First-principles data

- Hg<sub>2</sub>CdSTe<sub>2</sub> in No. 156: Stillinger-Weber (force field) elastic modulus C<sub>44</sub> 17.38 GPa, Poisson's ratio (Hill) 0.324, longitudinal sound velocity v<sub>l</sub> (polycrystalline) 3.151 km/s, polycrystalline shear wave velocity 1.608 km/s, Debye characteristic temperature from elastic data 171.6 K
- InScO<sub>3</sub> in No. 155: MACE-MPA-0 (machine-learned potential) elastic modulus C<sub>44</sub> 68.09 GPa, Poisson's ratio (Hill) 0.313, longitudinal sound velocity v<sub>l</sub> (polycrystalline) 6.789 km/s, polycrystalline shear wave velocity 3.544 km/s, Debye characteristic temperature from elastic data 506.7 K
- AlCuTi in No. 156: PET-OMAD-S (machine-learned potential) elastic modulus C<sub>44</sub> 36.21 GPa, Poisson's ratio (Hill) 0.365
- NiPt<sub>2</sub>CoSi<sub>2</sub> in No. 160: MACE-MPA-0 (machine-learned potential) elastic modulus C<sub>44</sub> 65.29 GPa, Poisson's ratio (Hill) 0.365
- Ta<sub>5</sub>ZrC<sub>6</sub> in No. 164: PET-MAD-S 1.6 (machine-learned potential) elastic modulus C<sub>44</sub> 204.2 GPa, Poisson's ratio (Hill) 0.255
- CdMg4ZnSe6 in P3m1: SevenNet-0 (machine-learned potential) elastic modulus C<sub>44</sub> 16.00 GPa, largest normal-mode wavenumber at the simulation cell's Brillouin-zone center 285.3 1/cm, mixing energy relative to CdZn<sub>5</sub>Se<sub>6</sub> and CdMg<sub>5</sub>Se<sub>6</sub> in the P3m1 structure 5.247 meV/atom
- Zn<sub>2</sub>Hg<sub>2</sub>Se<sub>2</sub>TeS in No. 160: SevenNet-l3i5 (machine-learned potential) elastic modulus C<sub>44</sub> 14.05 GPa, largest normal-mode wavenumber at the simulation cell's Brillouin-zone center 240.8 1/cm, Poisson's ratio (Hill) 0.347, longitudinal sound velocity v<sub>l</sub> (polycrystalline) 3.194 km/s, polycrystalline shear wave velocity 1.547 km/s, Debye characteristic temperature from elastic data 171.1 K
- ZrHfSiGeO<sub>8</sub> in No. 119: SevenNet-l3i5 (machine-learned potential) elastic modulus C<sub>44</sub> 81.21 GPa, largest normal-mode wavenumber at the simulation cell's Brillouin-zone center 921.1 1/cm, mixing energy relative to HfZrSi<sub>2</sub>O<sub>8</sub> and HfZrGe<sub>2</sub>O<sub>8</sub> in the I-4m2 structure 5.869 meV/atom, Poisson's ratio (Hill) 0.312, longitudinal sound velocity v<sub>l</sub> (polycrystalline) 7.310 km/s, polycrystalline shear wave velocity 3.819 km/s
- RuCoSi in P-62m: PET-OMat-S (machine-learned potential) elastic modulus C<sub>44</sub> 92.82 GPa, Poisson's ratio (Hill) 0.406
- In2GaAsSb2 in P3m1: PET-OMat-S (machine-learned potential) elastic modulus C<sub>44</sub> 19.42 GPa, Poisson's ratio (Hill) 0.278, H<sub>V</sub> (empirical estimate) 3.238 GPa, longitudinal sound velocity v<sub>l</sub> (polycrystalline) 3.615 km/s, polycrystalline shear wave velocity 2.006 km/s, Debye characteristic temperature from elastic data 209.3 K
- AlGa<sub>4</sub>Sb<sub>5</sub> in No. 160: PET-OMat-S+D3(BJ) (machine-learned potential) elastic modulus C<sub>44</sub> 26.30 GPa, Poisson's ratio (Hill) 0.250, H<sub>V</sub> (empirical estimate) 4.478 GPa, longitudinal sound velocity v<sub>l</sub> (polycrystalline) 4.110 km/s, polycrystalline shear wave velocity 2.374 km/s, Debye characteristic temperature from elastic data 255.8 K
- α-MgH2 in P42/mnm: PET-OMat-S (machine-learned potential) elastic modulus C<sub>44</sub> 33.94 GPa, Poisson's ratio (Hill) 0.224, longitudinal sound velocity v<sub>l</sub> (polycrystalline) 8.139 km/s, polycrystalline shear wave velocity 4.854 km/s, Debye characteristic temperature from elastic data 737.1 K
- Li3ZnSn in R3m: SevenNet-0 (machine-learned potential) elastic modulus C<sub>44</sub> 6.00 GPa
- MnFeCo2 in P4mm: SevenNet-0 (machine-learned potential) elastic modulus C<sub>44</sub> 167.3 GPa, Poisson's ratio (Hill) 0.380, longitudinal sound velocity v<sub>l</sub> (polycrystalline) 7.550 km/s, polycrystalline shear wave velocity 3.325 km/s, Debye characteristic temperature from elastic data 511.7 K
- Ga<sub>5</sub>P<sub>3</sub>As<sub>2</sub> in No. 160: PET-MAD-S 1.6 (machine-learned potential) elastic modulus C<sub>44</sub> 40.01 GPa
- Cu<sub>3</sub>Zn<sub>2</sub>Sr in No. 191: PET-OMAD-S (machine-learned potential) elastic modulus C<sub>44</sub> 38.20 GPa, largest normal-mode wavenumber at the simulation cell's Brillouin-zone center 233.3 1/cm, mixing energy relative to SrCu<sub>5</sub> and SrZn<sub>5</sub> in the P6/mmm structure -21.47 meV/atom, Poisson's ratio (Hill) 0.312, longitudinal sound velocity v<sub>l</sub> (polycrystalline) 4.210 km/s, polycrystalline shear wave velocity 2.201 km/s
- In<sub>5</sub>PAs<sub>4</sub> in No. 160: SevenNet-l3i5 (machine-learned potential) elastic modulus C<sub>44</sub> 20.99 GPa
- Al<sub>2</sub>Ga<sub>2</sub>InP<sub>5</sub> in No. 160: PET-OMat-S+D3(BJ) (machine-learned potential) elastic modulus C<sub>44</sub> 37.77 GPa
- Ga<sub>2</sub>InAs<sub>3</sub> in No. 119: GFN1-xTB (tight binding) elastic modulus C<sub>44</sub> 26.47 GPa, Poisson's ratio (Hill) 0.331, longitudinal sound velocity v<sub>l</sub> (polycrystalline) 4.123 km/s, polycrystalline shear wave velocity 2.074 km/s, Debye characteristic temperature from elastic data 238.2 K
- NiCo<sub>4</sub>Hf<sub>5</sub> in No. 123: PET-OMat-S (machine-learned potential) elastic modulus C<sub>44</sub> 51.61 GPa, Poisson's ratio (Hill) 0.338
- MoTiN<sub>2</sub> in No. 164: SevenNet-l3i5 (machine-learned potential) elastic modulus C<sub>44</sub> 59.20 GPa
- EuGeN<sub>2</sub> in No. 156: PET-OMat-S (machine-learned potential) elastic modulus C<sub>44</sub> 7.88 GPa, Poisson's ratio (Hill) 0.426, longitudinal sound velocity v<sub>l</sub> (polycrystalline) 3.940 km/s, polycrystalline shear wave velocity 1.415 km/s, Debye characteristic temperature from elastic data 188.8 K
- In<sub>3</sub>TlCdAs<sub>4</sub>Se in No. 160: MACE-MPA-0+D3(BJ) (machine-learned potential) elastic modulus C<sub>44</sub> 13.96 GPa, largest normal-mode wavenumber at the simulation cell's Brillouin-zone center 224.8 1/cm, mixing energy relative to CdIn<sub>4</sub>As<sub>4</sub>Se and CdTl<sub>4</sub>As<sub>4</sub>Se in the R3m structure -4.122 meV/atom
- Li2PdH4 in I4/mmm: PET-OMat-S (machine-learned potential) elastic modulus C<sub>44</sub> 8.16 GPa, Poisson's ratio (Hill) 0.278